At the HSE06 on r²SCAN geometries level, an O atom (bonded to 2 In, 1 Ga and 1 Zn; 3.93 Å from the defect) at an O vacancy (charge +2; the missing O was bonded to 2 In and 1 Zn; nearest metals In at 2.0 Å, In at 2.1 Å, Zn at 2.8 Å, Zn at 3.5 Å and Ga at 3.6 Å) in InGaZnO₄ (amorphous) (remark: such values missed their lab check; a learned potential made the glass; includes a lasting rearrangement of the glass) shows a quadrupole coupling C_Q of ¹⁷O of 1.32 MHz.